DFT results

Formula, Symmetry, Functional, Heat of formation [eV atom⁻¹]
tetragonal NbTaLi2O6, P4/m, PBEsol, -2.64